Computed values

Compound; Case; Functional; Remark; Initial-state In 1s binding energy relative to the average for indium in the defect-free film [eV]; In 1s binding energy shift without final-state effects, relative to the same atom in the absence of the defect [eV]
amorphous InGaZnO4 (cooled at 3 K/ps); "In atom (with a share of the trapped electrons; neighbours O at 2.09, 2.17 and 2.18 Å; nearest metal In at 2.84 Å; 2.15 Å from the defect) at an O vacancy holding one H (charge -1; as H on metal; the missing O was bonded to 2 In and 2 Zn; nearest metals In at 1.7 Å, Zn at 1.9 Å, In at 2.1 Å, Zn at 2.4 Å and Ga at 3.4 Å)"; r2SCAN meta-GGA; "not checked against measurements; a learned potential made the glass; it may ionize in a larger cell; metals trap two of the electrons, and in HSE06 such forms are almost never as stable as charge +1; without the cell's charged background, about 0.2 eV higher per unit of positive charge; with the core hole its sign may differ"; 0.13; 0.16
a-InGaZnO (In:Ga:Zn = 3:1:1); "In atom (bonded to 5 O; 3.83 Å from the defect) at interstitial H (charge -1; as H on metal; nearest metals In at 1.9 Å, In at 2.0 Å, Zn at 2.7 Å, Ga at 2.9 Å and In at 3.4 Å)"; r2SCAN meta-GGA; "not checked against measurements; a learned potential made the glass; usually not the lowest form at this charge; without the cell's charged background, about 0.2 eV higher per unit of positive charge; with the core hole its sign may differ"; -0.35; -0.16
a-InGaZnO (In:Ga:Zn = 2:1:3); "In atom (bonded to 5 O; to 6 O without the defect; 2.36 Å from the defect) at interstitial H (charge -1; as a hydroxyl; nearest metals Zn at 2.2 Å, In at 2.4 Å, In at 2.6 Å, Zn at 2.7 Å and Zn at 2.8 Å)"; r2SCAN meta-GGA; "not checked against measurements; a learned potential made the glass; it may ionize in a larger cell; metals trap two of the electrons, and in HSE06 such forms are almost never as stable as charge +1; without the cell's charged background, about 0.2 eV higher per unit of positive charge; with the core hole its sign may differ"; -0.05; -0.13
amorphous In-Zn oxide (In:Zn = 2:1); "In atom (bonded to 5 O; 2.91 Å from the defect) at interstitial H (charge +1; as a hydroxyl; nearest metals In at 2.7 Å, In at 2.8 Å, Zn at 2.8 Å, In at 2.9 Å and In at 3.1 Å)"; r2SCAN meta-GGA; "not checked against measurements; a learned potential made the glass; without the cell's charged background, about 0.2 eV higher per unit of positive charge; with the core hole its sign may differ"; -0.19; 0.02
a-InGaZnO (In:Ga:Zn = 1:4:1); "In atom (bonded to 5 O; 3.97 Å from the defect) at an O vacancy (charge +2; the missing O was bonded to 1 In and 2 Ga; nearest metals In at 1.8 Å, Ga at 2.2 Å, Ga at 2.5 Å, In at 3.2 Å and Ga at 3.5 Å)"; r2SCAN meta-GGA; "not checked against measurements; a learned potential made the glass; includes a lasting rearrangement of the glass; without the cell's charged background, about 0.2 eV higher per unit of positive charge; with the core hole its sign may differ"; 0.38; 0.17
amorphous indium-zinc oxide (5:1 In:Zn); "In atom (neighbours O at 2.13, 2.17, 2.20, 2.34 and 2.42 Å; H at 1.80 Å; nearest metal In at 3.23 Å; 1.8 Å from the defect) at an O vacancy holding two H (charge 0; as two H on metals; the missing O was bonded to 3 In; nearest metals In at 2.0 Å, In at 2.3 Å, In at 2.5 Å, Zn at 2.9 Å and In at 3.4 Å)"; r2SCAN meta-GGA; "not checked against measurements; a learned potential made the glass; with the core hole its sign may differ"; 0.32; 0.37
amorphous indium-zinc oxide (1:1 In:Zn); "In atom (bonded to 5 O; to 6 O without the defect; 2.31 Å from the defect) at an O vacancy (charge 0; the missing O was bonded to 3 In; nearest metals In at 2.0 Å, In at 2.3 Å, In at 2.6 Å, Zn at 3.2 Å and Zn at 3.3 Å)"; r2SCAN meta-GGA; "not checked against measurements; a learned potential made the glass; it may ionize in a larger cell; with the core hole its sign may differ"; 0.18; 0.51
a-InGaZnO (In:Ga:Zn = 4:1:1); "In atom (with a share of the trapped electrons; neighbours O at 2.06, 2.21, 2.25 and 2.29 Å; nearest metal In at 2.87 Å; 1.88 Å from the defect) at an O vacancy (charge 0; the missing O was bonded to 3 In and 1 Zn; nearest metals In at 1.9 Å, In at 2.2 Å, Zn at 2.5 Å, In at 2.6 Å and Ga at 3.2 Å)"; r2SCAN meta-GGA; "not checked against measurements; a learned potential made the glass; with the core hole its sign may differ"; 0.04; 0.49